compound & space group & method & result \\
\hline
Ra$_2$HgF$_8$ (radium mercury fluoride) & Immm & DFT-r2SCAN & Ra 6d PDOS at E$_F$ (states/eV/Ra atom) 0.013; Hg 5d PDOS at E$_F$ (states/eV/Hg atom) 1.38; F 2p PDOS at E$_F$ (states/eV/F atom) 0.61 \\
Ca$_2$Cu$_4$Zn$_3$Al intermetallic & P$\bar{4}$m2 & DFT-r2SCAN & Ca 3d PDOS at E$_F$ (states/eV/Ca atom) 0.64; Cu 3d PDOS at E$_F$ (states/eV/Cu atom) 0.097; Zn 3d PDOS at E$_F$ (states/eV/Zn atom) 0.009; Al 3p PDOS at E$_F$ (states/eV/Al atom) 0.85 \\
CaGaN (calcium gallium nitride) & P4/nmm & DFT-r2SCAN & Ca 3d PDOS at E$_F$ (states/eV/Ca atom) 0.049; Ga 4s PDOS at E$_F$ (states/eV/Ga atom) 0.047; Ga 4p PDOS at E$_F$ (states/eV/Ga atom) 0.16; N 2p PDOS at E$_F$ (states/eV/N atom) 0.14 \\
Ag$_2$ScTi$_2$S$_6$ (silver scandium titanium sulfide) & P$\bar{3}$1m & DFT-r2SCAN & Ag 4d PDOS at E$_F$ (states/eV/Ag atom) 0.040; Sc 3d PDOS at E$_F$ (states/eV/Sc atom) 0.24; Ti 3d PDOS at E$_F$ (states/eV/Ti atom) 1.91; S 3p PDOS at E$_F$ (states/eV/S atom) 0.10 \\
ZrCoGe2 & P4/nmm & DFT-r2SCAN & Zr 4d PDOS at E$_F$ (states/eV/Zr atom) 0.59; Co 3d PDOS at E$_F$ (states/eV/Co atom) 0.61; Ge 4s PDOS at E$_F$ (states/eV/Ge atom) 0.030; Ge 4p PDOS at E$_F$ (states/eV/Ge atom) 0.19 \\
V6GaSi & Pm-3 & DFT-r2SCAN & V 3d PDOS at E$_F$ (states/eV/V atom) 1.18; Ga 4s PDOS at E$_F$ (states/eV/Ga atom) 0.018; Ga 4p PDOS at E$_F$ (states/eV/Ga atom) 0.25; Si 3p PDOS at E$_F$ (states/eV/Si atom) 0.18 \\
CoIr$_3$ intermetallic & Pmmm & DFT-r2SCAN & Co 3d PDOS at E$_F$ (states/eV/Co atom) 0.89; Ir 5d PDOS at E$_F$ (states/eV/Ir atom) 0.72 \\
NbVFe intermetallic & Amm2 & DFT-r2SCAN & Nb 4d PDOS at E$_F$ (states/eV/Nb atom) 0.68; V 3d PDOS at E$_F$ (states/eV/V atom) 0.62; Fe 3d PDOS at E$_F$ (states/eV/Fe atom) 0.48 \\
MoFe4Rh & F-43m & DFT-r2SCAN & Mo 4d PDOS at E$_F$ (states/eV/Mo atom) 1.14; Fe 3d PDOS at E$_F$ (states/eV/Fe atom) 0.63; Rh 4d PDOS at E$_F$ (states/eV/Rh atom) 0.71 \\
PdPtAu$_2$ intermetallic & R3m & DFT-r2SCAN & Pd 4d PDOS at E$_F$ (states/eV/Pd atom) 0.85; Pt 5d PDOS at E$_F$ (states/eV/Pt atom) 0.66; Au 5d PDOS at E$_F$ (states/eV/Au atom) 0.087 \\
Ti$_4$InAl intermetallic & C2/m & DFT-r2SCAN & Ti 3d PDOS at E$_F$ (states/eV/Ti atom) 0.54; In 5s PDOS at E$_F$ (states/eV/In atom) 0.014; In 5p PDOS at E$_F$ (states/eV/In atom) 0.14; Al 3p PDOS at E$_F$ (states/eV/Al atom) 0.19 \\
MoRh$_2$Pd intermetallic & Pmmn & DFT-r2SCAN & Mo 4d PDOS at E$_F$ (states/eV/Mo atom) 0.77; Rh 4d PDOS at E$_F$ (states/eV/Rh atom) 0.69; Pd 4d PDOS at E$_F$ (states/eV/Pd atom) 0.46 \\
CuGa$_5$ intermetallic & P2$_1$/m & DFT-r2SCAN & Cu 3d PDOS at E$_F$ (states/eV/Cu atom) 0.11; Ga 4s PDOS at E$_F$ (states/eV/Ga atom) 0.085; Ga 4p PDOS at E$_F$ (states/eV/Ga atom) 0.24 \\
MnPt$_8$Cu$_2$ intermetallic & C2/m & DFT-r2SCAN & Mn 3d PDOS at E$_F$ (states/eV/Mn atom) 0.23; Pt 5d PDOS at E$_F$ (states/eV/Pt atom) 0.90; Cu 3d PDOS at E$_F$ (states/eV/Cu atom) 0.29 \\
ThAuSi & P-6m2 & DFT-r2SCAN & Th 6d PDOS at E$_F$ (states/eV/Th atom) 1.52; Th 5f PDOS at E$_F$ (states/eV/Th atom) 0.24; Au 5d PDOS at E$_F$ (states/eV/Au atom) 0.13; Si 3p PDOS at E$_F$ (states/eV/Si atom) 0.15 \\
AuTiS2 & R-3m & DFT-r2SCAN & Au 5d PDOS at E$_F$ (states/eV/Au atom) 0.037; Ti 3d PDOS at E$_F$ (states/eV/Ti atom) 1.17; S 3p PDOS at E$_F$ (states/eV/S atom) 0.090 \\